compound & symmetry & theory & result \\
\hline
VPd6Sn & P4/mmm & DFT-r2SCAN & Fermi-level density of states g(E$_F$) in the presence of SOC 0.40 per eV per atom \\
LaAu$_4$Ge$_2$ & P4$_2$/mnm, tetragonal & DFT-r2SCAN & Fermi-level density of states g(E$_F$) in the presence of SOC 0.39 per eV per atom \\
HfCo$_2$Ga$_3$ & P6/mmm, hexagonal & DFT-r2SCAN & Fermi-level density of states g(E$_F$) in the presence of SOC 0.34 per eV per atom \\
NbV$_2$Pt & Ama2, orthorhombic & DFT-r2SCAN & Fermi-level density of states g(E$_F$) in the presence of SOC 0.97 per eV per atom; binding energy per atom relative to free atoms (SOC included) 5.65 eV/atom \\
Ni5IrGe2 & Pbam & DFT-r2SCAN & Fermi-level density of states g(E$_F$) in the presence of SOC 0.57 per eV per atom \\
Y$_3$ScSn$_2$ & Ibam, orthorhombic & DFT-r2SCAN & Fermi-level density of states g(E$_F$) in the presence of SOC 0.61 per eV per atom \\
Hf$_6$RuTe$_2$ & P-62m, hexagonal & DFT-r2SCAN & Fermi-level density of states g(E$_F$) in the presence of SOC 0.51 per eV per atom \\
Rb$_7$Au$_5$H$_2$ & Immm, orthorhombic & DFT-r2SCAN & Fermi-level density of states g(E$_F$) in the presence of SOC 0.32 per eV per atom \\
Hf$_2$PdGa & Amm2, orthorhombic & DFT-r2SCAN & Fermi-level density of states g(E$_F$) in the presence of SOC 0.79 per eV per atom \\
BiP$_2$O$_7$ & P2$_1$, monoclinic & DFT-r2SCAN & Fermi-level density of states g(E$_F$) in the presence of SOC 0.27 per eV per atom \\
PaRuZn$_2$ & P2$_1$/m, monoclinic & DFT-r2SCAN & Fermi-level density of states g(E$_F$) in the presence of SOC 0.43 per eV per atom \\
TiWRh$_6$ & P-6m2, hexagonal & DFT-r2SCAN & Fermi-level density of states g(E$_F$) in the presence of SOC 0.63 per eV per atom; binding energy per atom relative to free atoms (SOC included) 5.95 eV/atom \\